Compound & Symmetry & Method & Modulus of elasticity in shear [GPa] & Modulus of elasticity in tension [GPa] \\
\hline
Cs2CdSnTe4 & I-42m & DFT-r2SCAN & 9 & 23 \\